* lutetium-doped tetragonal ZrO2 (space group P42/nmc) with Lu on 12.5% of its cation sites and compensating vacancies on 3.12% of its O sites, fully relaxed Zr28Lu4O62 supercell, one special quasi-random structure: GGA-PBEsol (remark: not checked against measurements) mean electronic dielectric constant 5.42
* tetragonal HfO2 in P42/nmc with Y at 6.25% and Si at 3.12% of the cation sites and O vacancies at 1.56% of the O sites for charge neutrality, fully relaxed Hf29Y2SiO63 supercell, one special quasi-random structure: DFT-LDA (remark: not checked against measurements) mean electronic dielectric constant 5.09
* manganese-doped tetragonal HfO2 (space group P42/nmc) with Mn on 9.38% of its cation sites and compensating vacancies on 4.69% of its O sites, fully relaxed Hf29Mn3O61 supercell, one special quasi-random structure: DFT-LDA (remark: not checked against measurements; the tetragonal cell is distorted, and is tetragonal only on average) mean electronic dielectric constant 5.25
* tetragonal (P42/nmc) ZrO2, clamped to the polar phase's (011) plane at -3% biaxial strain, in its own lowest orientation: r²SCAN+rVV10 (remark: not checked against measurements) mean electronic dielectric constant 5.06
* Y–Ge co-doped polar o-phase Hf0.5Zr0.5O2 (Pca2_1) with Y on 6.25% and Ge on 3.12% of cation sites, compensated by vacancies on 1.56% of O sites, fully relaxed Zr15Hf14Y2GeO63 supercell, one special quasi-random structure: r²SCAN+rVV10 (remark: not checked against measurements) mean electronic dielectric constant 4.80
* calcium-doped tetragonal ZrO2 (space group P42/nmc) with Ca on 6.25% of its cation sites and compensating vacancies on 3.12% of its O sites, fully relaxed Zr30Ca2O62 supercell, one special quasi-random structure: GGA-PBEsol (remark: not checked against measurements; the tetragonal cell is distorted, and is tetragonal only on average; the cell is held, and may deform if free) mean electronic dielectric constant 5.41
* tetragonal (P42/nmc) ZrO2 with N on 3.12% of the anion sites and H on 3.12% of the anion sites, Zr32O60N2H2 periodic cell, no epitaxial constraint, relaxed lattice: HSE (remark: not checked against measurements) mean electronic dielectric constant 4.90
* t-phase HfO2 (space group P42/nmc) with 3.12 cation% Sc and 3.12 cation% Ta, fully relaxed Hf30ScTaO64 supercell, one special quasi-random structure: HSE (remark: not checked against measurements; the tetragonal cell is distorted, and is tetragonal only on average; the cell is held, and may deform if free) mean electronic dielectric constant 4.39
* barium-doped tetragonal HfO2 (space group P42/nmc) with Ba on 3.12% of its cation sites and compensating vacancies on 1.56% of its O sites, epitaxial constraint: polar phase (001), biaxial strain -1%, orientation of lowest energy for this phase, 1 SQS, Hf31BaO63: r²SCAN+rVV10 (remark: not checked against measurements; the tetragonal cell is distorted, and is tetragonal only on average) mean electronic dielectric constant 4.74
* 12.5 cat% Si-doped t-ZrO2 (P42/nmc) with dopants filling, one after another, neighboring cation layers normal to the polar-phase a axis, Zr28Si4O64 periodic cell, no epitaxial constraint, relaxed lattice: r²SCAN (remark: not checked against measurements; the tetragonal cell is distorted, and is tetragonal only on average) mean electronic dielectric constant 4.82
* monoclinic (P21/c) Hf0.5Zr0.5O2 with Y on 6.25% of the cation sites, Ga on 6.25% of the cation sites and compensating vacancies on 3.12% of the O sites, stress-free, one quasi-random Hf14Zr14Y2Ga2O62 cell: r²SCAN (remark: not checked against measurements) mean electronic dielectric constant 4.56
* Hf0.5Zr0.5O2 in the tetragonal P42/nmc phase, epitaxial constraint: polar phase (011), biaxial strain 0%, orientation of lowest energy for this phase, 1 SQS, Hf16Zr16O64: r²SCAN+rVV10 (remark: not checked against measurements) mean electronic dielectric constant 4.91